DFT results

Calculations on Ti(CH3CH(CH2)CH3)F3 adsorbed on Al-terminated γ-TiAl(110) with rev-vdW-DF2 (remark: this method missed its lab check) yield a ΔE_form (ref. Ti(s), CH4(g), HF(g), H2(g)) of -4.16 eV.